First-principles data

| formula | symmetry | functional | result |
|---|---|---|---|
| orthorhombic Mn2HfTaO8 | Cmmm | r2SCAN+U | energy of formation -2.72 eV/atom |
| K2CdNpS4 | P2/m | r2SCAN+rVV10 | sizes of spin moments (with spin-orbit coupling, Np) 2.78 μB |
| rhombohedral RbCrSe2 | R3m | DFT-r2SCAN | mean electron mass 0.52 m_e |
| SmRuAsO | P4/nmm | DFT-r2SCAN | quadrupole coupling size (As) 45.7 MHz; highest NQR line (As) 22.8 MHz; field gradient Vzz (O) 0.26 ×10²¹ V/m²; field gradient's asymmetry (O) 0.00; quadrupole coupling size (O) 0.163 MHz; highest NQR line (O) 0.049 MHz |
| rhombohedral NaYO2 | R-3m | DFT-r2SCAN | energy of formation -3.04 eV/atom |
| monoclinic NaTiVO5 | C2/c | DFT-r2SCAN | electron mass (at 15° from [101]) 0.73 m_e; electron mass (along b) 1.3 m_e; electron mass (at 12° from [10−1]) 1.7 m_e |
| monoclinic Rb4SnSiS6 | Cm | r2SCAN+rVV10 | hole mass (along b) 7.0 m_e; hole mass (at 16° from the normal to the bc plane) 12 m_e; hole mass (at 16° from c) 14 m_e |
| orthorhombic Tm2Pt | Pnma | DFT-r2SCAN | mean interband ε2 from 800 to 2500 nm 29 |
| orthorhombic Y3Pd4Si4 | Immm | DFT-r2SCAN | unscreened plasma energy of free electrons 3.05 eV; least unscreened plasma energy over polarisations 2.66 eV; lowest plasmon 16.17 eV; sunlight absorbed by an opaque piece 52 %; daylight through a 10 nm film 27 %; width of hyperbolic range 0.00 eV |
| orthorhombic Lu(TeO3)Br | Pnma | DFT-r2SCAN | calculated least direct gap 4.08 eV; calculated band gap with spin-orbit coupling 3.98 eV |
| C12H10Cl2CsN2O4 | P-1 | r2SCAN+rVV10 | energy above hull 339 meV/atom; cohesive energy 4.87 eV/atom; density 2.03 g/cm³ |
| rhombohedral Sc5SeS4 | R-3m | DFT-r2SCAN | states at the Fermi level 0.59 per eV per atom |
| monoclinic Ca2Mg2PuN4 | C2/m | DFT-r2SCAN | field gradient Vzz (Ca) 5.36 ×10²¹ V/m²; field gradient's asymmetry (Ca) 0.15; quadrupole coupling size (Ca) 5.29 MHz; highest NQR line (Ca) 1.13 MHz; field gradient Vzz (Mg) -2.23 ×10²¹ V/m²; field gradient's asymmetry (Mg) 0.50 |
| monoclinic Ca2CrSbO6 | P21/m | r2SCAN+U | bulk over shear modulus 1.77; longitudinal sound speed 7.74 km/s; transverse sound speed 4.40 km/s; mean sound speed 4.89 km/s; Debye temperature 644 K; minimum lattice thermal conductivity 1.8 W/(m K) |
| monoclinic Nb2V4Si3C3 | C2/c | DFT-r2SCAN | energy of formation -0.59 eV/atom |
| Y2Ni2Si2C | C2/m | DFT-r2SCAN | energy of formation -0.67 eV/atom |